{"formula": "tin impurity at the CSL Σ9 (221)[1-10] symmetric tilt boundary in fcc gold", "case": "substituting on the most open Au site, one solute atom per 0.77 nm²", "xc": "r²SCAN", "remark": "this method missed its lab check", "energy change on moving the solute from a substitutional site in bulk Au to the segregation site [eV]": -0.35}